DFT results

| Formula | Symmetry | Case | Theory | Result |
|---|---|---|---|---|
| rhombohedral Ba₂Pt₆GaAs | R3̄m | neutral Pt vacancy, 30-atom cell, from the pure elements | r2SCAN | E_form 0.72 eV |
| hexagonal Hf₃Zr₂Ge₃ | P6₃/mcm | Sc-for-Zr substitution, 1 in 8 | HSE06 | density of states within about 0.4 eV of the Fermi energy 0.369 states/eV per atom |
| Rb4SeTe | R-3m | neutral Rb vacancy (4-fold site), 24-atom cell | PBEsol+D3(BJ) | total spin magnetic moment of the cell 1 μB; largest atomic spin magnetic moment 0.212 μB |
| (1 0 0) tetragonal VTe₄ surface | P4/mcc | 19.1 Å film | HSE06 | work function Φ 4.82 eV |
| tetragonal ScMnFeB₂ | I4̄m2 | neutral B vacancy, 25-atom cell | HSE06 | density of states within about 0.4 eV of the Fermi energy 0.301 states/eV per atom; near-EF spin polarization 11.55 %; total spin magnetic moment of the cell 20.07 μB; largest atomic spin magnetic moment 3.004 μB |
| tetragonal VAu | P4/nmm | - | HSE12s | density of states within about 0.4 eV of the Fermi energy 0.677 states/eV per atom |
| cubic Pt₇Cu | Fm3̄m | Ti-for-Pt substitution (next to 2 Cu and 10 Pt), 1 in 28 | r2SCAN | density of states within about 0.4 eV of the Fermi energy 0.960 states/eV per atom |
| PdNiGe | P-62m | (10-10) surface, 5.4 Å film | HSE06 | calculated bandgap energy 0.00 eV |